DFT results

We ran GGA-PBE on a neutral oxygen monovacancy (site 2 of 4) in monoclinic Bi₂TiMoO₈ [C2] (24-site supercell) and found that its mean radial displacement of the defect's first coordination shell (positive outward) is 0.688 Å and its largest atomic shift in the host crystal is 0.699 Å.
When C14 Be₂Cr (101̄0) (7.3 Å thick film) is calculated with GGA-PBE (remark: doubtful), the electronic DOS in a window of about ±0.2 eV centered on the Fermi energy is 0.590 states/eV per atom.
When MnFe2 [P-3m1] is calculated with MACE-MPA-0 (machine-learned potential), the Voigt–Reuss–Hill shear modulus is 83.42 GPa, the Hill-averaged Young's modulus is 201.5 GPa, the C11 is 263.5 GPa, the C12 is 48.61 GPa, the C13 is 25.53 GPa and the C33 is 308.3 GPa.
When β-tritin tetranitride (0001) [P6₃/m] (8.6 Å thick film) is calculated with GGA-PBEsol, the ⟨dNN⟩ is 2.007 Å, the z_max − z_min of the slab's atomic positions is 7.622 Å and the separation of the closest pair of atoms is 1.951 Å.
When a nitrogen-for-oxygen substitution in monoclinic LiCuAg₆O₄ [C2] (site fraction 1/8) is calculated with GGA-PBE, the total magnetization of the cell is 0.999 μ_B and the maximum spin magnetic moment on a single atom is 0.277 μ_B.
We ran r2SCAN+rVV10 on an ultrathin sheet of hexagonal WSeTe [P6₃mc] (2L) (remark: doubtful) and found that its IP is 4.11 eV.
We ran HSE06@PBE on rhombohedral PbCdSSe (112̄0) [R3m] (8.0 Å thick film) and found that its calculated energy band gap is 2.22 eV.
When wurtzite Si₀.₅Ge₀.₅ (101̄0) (10.1 Å thick hydrogen-passivated film) is calculated with HSE06@PBE, the calculated minimum vertical band gap is 1.471 eV.
We ran SevenNet-l3i5+D3(BJ) (machine-learned potential) on Na4Li2CdBr8 [I4/mmm] and found that its Voigt–Reuss–Hill shear modulus is 11.74 GPa, its Hill-averaged Young's modulus is 29.99 GPa and its largest normal-mode wavenumber at the simulation cell's Brillouin-zone center is 243.6 cm^-1.
We ran r2SCAN meta-GGA on rhombohedral Si₅CGe₄ (112̄0) [R3m] (7.5 Å thick film) (remark: doubtful: it includes the strain energy of another functional's geometry) and found that its E_surf is 0.94 J/m².
We ran DFT-LDA on monoclinic ordered Mg₀.₂₅Zn₀.₇₅O (0 1 0) [Cm] (8.1 Å thick film) and found that its IP is 6.20 eV.
When neutral antisite sodium on the rubidium sublattice in monoclinic RbNaH₂O₂ [Pm] (48-site supercell) is calculated with GGA-PBE, the calculated max. energy gap near EF is 2.561 eV and the calculated E_LUMO − E_HOMO is 2.561 eV.
When a neutral hydrogen monovacancy in cubic perovskite barium lithium hydride (40-site supercell) is calculated with PBEsol+D3(BJ), the total magnetization of the cell is 0.999 μ_B and the maximum spin magnetic moment on a single atom is 0.026 μ_B.
When the (100) surface of In2Al5 [C2/m] (13.4 Å film) is calculated with PBEsol+D3(BJ), the work function is 4.14 eV.
When zinc-blende AlAs [F-43m] is calculated with GGA-PBEsol, the largest normal-mode wavenumber at the simulation cell's Brillouin-zone center is 382.8 cm^-1.
When orthorhombic MgCdZn₃Se₅ [Imm2] is calculated with r2SCAN meta-GGA, the formation enthalpy is -0.94 eV atom⁻¹.